Computed values

At the DFT-PBEsol level, monoclinic sodium tin zirconium telluride (Na$_{2}$SnZrTe$_{4}$) (P2/m) shows a K$_{0}$ of 32 GPa.